compound; space group; functional; remark; result
LaCu₂O₄; I4₁/a; r2SCAN; -; "highest phonon frequency ω_max 625 cm-1; maximum longitudinal phonon frequency at the Gamma point 621 cm-1; mean vibrational frequency 325 cm-1; θD (from mean phonon frequency) 624 K; maximum phonon gap width Δω_max 0 cm-1; vibrational zero-point energy 60.5 meV/atom"
sarcopside Fe₃(PO₄)₂; P2₁/c; r2SCAN+U; -; "highest phonon frequency ω_max 1139 cm-1; maximum longitudinal phonon frequency at the Gamma point 1138 cm-1; mean vibrational frequency 456 cm-1; θD (from mean phonon frequency) 874 K; maximum phonon gap width Δω_max 267 cm-1; vibrational zero-point energy 84.8 meV/atom"
NaCu2O2; Pnma; r2SCAN; -; "highest phonon frequency ω_max 632 cm-1; mean vibrational frequency 292 cm-1; θD (from mean phonon frequency) 561 K; maximum phonon gap width Δω_max 14 cm-1; vibrational zero-point energy 54.4 meV/atom; heat capacity per unit mass at constant volume and 298 K 0.565 J g⁻¹ K⁻¹"
BaPr2ZnO5; I4/mcm; r2SCAN; -; "highest phonon frequency ω_max 668 cm-1; maximum longitudinal phonon frequency at the Gamma point 650 cm-1; mean vibrational frequency 258 cm-1; θD (from mean phonon frequency) 495 K; maximum phonon gap width Δω_max 55 cm-1; vibrational zero-point energy 48.0 meV/atom"
BaAlCr₂O₈; P1; r2SCAN+U; "has imaginary modes; may be too low, without LO-TO splitting"; highest phonon frequency ω_max 1029 cm-1
C₄H₈MnN₂O₆; C2/c; r2SCAN+U+rVV10; -; "highest phonon frequency ω_max 3393 cm-1; maximum longitudinal phonon frequency at the Gamma point 3393 cm-1; mean vibrational frequency 1014 cm-1; θD (from mean phonon frequency) 1945 K; maximum phonon gap width Δω_max 1209 cm-1; vibrational zero-point energy 188.6 meV/atom"
BiMg2O2(PO4); Pnma; r2SCAN; -; "highest phonon frequency ω_max 1149 cm-1; mean vibrational frequency 430 cm-1; θD (from mean phonon frequency) 825 K; maximum phonon gap width Δω_max 290 cm-1; vibrational zero-point energy 79.9 meV/atom; heat capacity per unit mass at constant volume and 298 K 0.456 J g⁻¹ K⁻¹"
KPaAs₂; R-3m; r2SCAN+rVV10; -; "highest phonon frequency ω_max 222 cm-1; maximum longitudinal phonon frequency at the Gamma point 222 cm-1; mean vibrational frequency 129 cm-1; θD (from mean phonon frequency) 248 K; maximum phonon gap width Δω_max 0 cm-1; vibrational zero-point energy 24.0 meV/atom"